DFT results

Formula; Symmetry; Theory; ΔHf [eV atom⁻¹]
NiNb2Si2; P4/mbm; DFT-LDA; -0.60